DFT results

We ran SevenNet-0 (machine-learned potential) on NaSc2LiO4 [C2/m] and found that its G_Hill is 54.71 GPa and its polycrystalline Young's modulus (Hill) is 138.5 GPa. When TaSbO₅ [#63] is calculated with PET-MAD-S 1.6 (machine-learned potential), the G_Hill is 83.43 GPa, the polycrystalline Young's modulus (Hill) is 220.2 GPa, the Poisson's ratio ν_H in the Hill approximation is 0.320, the longitudinal sound speed in the polycrystalline material is 6.897 km s⁻¹, the polycrystalline transverse sound velocity is 3.551 km s⁻¹ and the elastic Debye temperature θ_D is 494.5 K.